First-principles data

bare (111)-oriented copper surface, surface Cu atom (bonded to H and 9 Cu; 0.1 Å above the adsorbate-free surface's top heavy atom; one of 3 alike) beside the adsorbed product of the step aniline → NHPh* + H* (aniline dissociates at a bond to H), coverage 1.14 per nm² by PBEsol ΔSCF on r²SCAN+rVV10 geometries (remark: its lab check passed, but had no case like this; the product may have lower forms) -> binding energy E_b of the copper 2p3/2 level with respect to the Fermi energy after calibration to one experimental line 932.73 eV, Cu 2p3/2 core-level shift with respect to the substrate line -0.08 eV